DFT results

According to HSE06 on r2SCAN geometries, an O atom (bonded to 1 In, 1 Ga and 1 Zn at 1.80 to 2.10 Å) in low-density amorphous InGaZnO₄ (4.75 g/cm³) (defect-free, melt-quenched sample 6) (remark: such values missed their lab check; a learned potential made the glass) has a quadrupole coupling C_Q of ¹⁷O of -4.46 MHz. According to HSE06 on r2SCAN geometries, an O atom (bonded to 2 In, 1 Ga and 1 Zn; 2.96 Å from the defect) at an O vacancy (charge 0; the missing O was bonded to 1 Ga and 2 Zn; nearest metals Ga at 1.6 Å, Zn at 1.7 Å, Zn at 1.7 Å, Zn at 3.0 Å and Zn at 3.2 Å) in amorphous multicomponent oxide with In, Ga and Zn cations in a mole ratio of 5:1:3 (remark: such values missed their lab check; a learned potential made the glass) has a quadrupole coupling C_Q of ¹⁷O of 1.91 MHz. At the LAK on r2SCAN geometries level, an O atom (bonded to 1 In, 1 Ga and 2 Zn; 3.48 Å from the defect) at interstitial H (charge -1; as a hydroxyl; nearest metals Zn at 2.5 Å, Zn at 2.5 Å, Zn at 2.5 Å, Zn at 2.6 Å and Zn at 3.1 Å) in amorphous In-Ga-Zn oxide (In:Ga:Zn = 1:1:4) (remark: such values missed their lab check; a learned potential made the glass; metals trap two of the electrons, and in HSE06 such forms are almost never as stable as charge +1) shows a quadrupole coupling C_Q of ¹⁷O of 1.89 MHz. At the LAK on r2SCAN geometries level, an O atom (bonded to 2 In and 1 Ga; to 2 In, 1 Ga and 1 Zn without the defect; 1.73 Å from the defect) at interstitial H (charge +1; as a hydroxyl; nearest metals Zn at 2.5 Å, Ga at 2.5 Å, In at 2.6 Å, Ga at 2.7 Å and In at 2.8 Å) in amorphous In-Ga-Zn oxide (In:Ga:Zn = 2:1:1) (remark: such values missed their lab check; a learned potential made the glass; the sign means little, as η is near 1) shows a quadrupole coupling C_Q of ¹⁷O of 2.64 MHz.